First-principles data

| compound | symmetry | system | functional | result |
|---|---|---|---|---|
| Sn₃WTe₂S₂Se₄ | Pm | - | r2SCAN+rVV10 | theoretical density 6.198 g/cm3; average nearest-neighbor distance 2.626 Å; unit cell dimension a 6.702 Å; b-axis length 3.645 Å; c-axis length 13.04 Å; angle β between the conventional lattice vectors a and c 98.79 ° |
| CoIr₃ | Pm3̄m | - | DFT (r2SCAN) | theoretical density 19.74 g/cm3; average nearest-neighbor distance 2.664 Å; unit cell dimension a 3.767 Å; average Co-site bond length (12 nearest neighbors) 2.664 Å |
| Ga₅N₂As₂Sb | Cm | - | DFT (r2SCAN) | theoretical density 5.829 g/cm3; average nearest-neighbor distance 2.182 Å; unit cell dimension a 12.31 Å; b-axis length 3.744 Å; c-axis length 9.233 Å; angle β between the conventional lattice vectors a and c 119.8 ° |
| RbTaI6 | R-3m | - | hybrid DFT (HSE06) | theoretical density 4.346 g/cm3; average nearest-neighbor distance 2.884 Å; unit cell dimension a 11.99 Å; c-axis length 9.457 Å; average I-site bond length (first coordination sphere) 2.744 Å |
| MoMnPt₄Al₂ | P4mm | - | DFT-PBEsol | theoretical density 14.10 g/cm3; average nearest-neighbor distance 2.696 Å; unit cell dimension a 3.923 Å; c-axis length 7.540 Å; average Mo-site bond length (12 nearest neighbors) 2.769 Å |
| CuInSeS | C2 | P1 ordered phase, 50% dissimilar pairs | DFT (r2SCAN) | theoretical density 5.236 g/cm3; average nearest-neighbor distance 2.397 Å; unit cell dimension a 8.064 Å; b-axis length 11.31 Å; c-axis length 8.051 Å; angle β between the conventional lattice vectors a and c 90.10 ° |
| Ba4CuPdSi6 | Fmm2 | - | DFT-PBEsol | theoretical density 4.995 g/cm3; average nearest-neighbor distance 2.737 Å; unit cell dimension a 8.341 Å; b-axis length 9.815 Å; c-axis length 14.42 Å; average Pd-site bond length (3 nearest neighbors) 2.415 Å |
| TlNaCdS₂ | P2/c | - | DFT-PBEsol | theoretical density 4.381 g/cm3; average nearest-neighbor distance 2.650 Å; unit cell dimension a 6.885 Å; b-axis length 6.834 Å; c-axis length 6.755 Å; angle β between the conventional lattice vectors a and c 105.6 ° |
| TaW₅Re | Fmm2 | - | DFT (r2SCAN) | theoretical density 19.08 g/cm3; average nearest-neighbor distance 2.722 Å; unit cell dimension a 3.166 Å; b-axis length 4.503 Å; c-axis length 31.41 Å; average Re-site bond length (8 nearest neighbors) 2.729 Å |
| IrSnTe₄ | C2 | - | DFT (r2SCAN) | theoretical density 8.042 g/cm3; average nearest-neighbor distance 2.745 Å; unit cell dimension a 14.34 Å; b-axis length 8.262 Å; c-axis length 13.49 Å; angle β between the conventional lattice vectors a and c 121.9 ° |
| ScTiPbN | P6₃mc | - | DFT (r2SCAN) | theoretical density 8.054 g/cm3; average nearest-neighbor distance 2.378 Å |
| SnPb14Si | R3m | - | DFT (r2SCAN) | theoretical density 7.895 g/cm3; average nearest-neighbor distance 2.932 Å; unit cell dimension a 4.826 Å; c-axis length 95.34 Å; average Pb-site bond length (4 nearest neighbors) 2.977 Å |
| Ti₃Rh₆SnPb₂ | Immm | - | DFT (r2SCAN) | theoretical density 11.23 g/cm3; average nearest-neighbor distance 2.746 Å; unit cell dimension a 4.144 Å; b-axis length 7.420 Å; c-axis length 12.44 Å; average Pb-site bond length (12 nearest neighbors) 2.849 Å |
| La₂ScAlO₆ | P6̄m2 | - | hybrid DFT (HSE06) | theoretical density 4.232 g/cm3; average nearest-neighbor distance 2.135 Å; unit cell dimension a 5.873 Å; c-axis length 5.857 Å; average Al-site bond length (6 nearest neighbors) 2.062 Å |
| BaSb₂Nb₂O₉ | I4/mmm | - | r2SCAN+D3(BJ) | theoretical density 6.465 g/cm3; average nearest-neighbor distance 2.089 Å; unit cell dimension a 3.918 Å; average Sb-site bond length (4 nearest neighbors) 2.235 Å |
| TaTi₃SiC₂ | Cmcm | - | DFT (r2SCAN) | theoretical density 6.957 g/cm3; average nearest-neighbor distance 2.181 Å; unit cell dimension a 3.207 Å; b-axis length 10.26 Å; c-axis length 10.93 Å; average Ta-site bond length (2 nearest neighbors) 2.154 Å |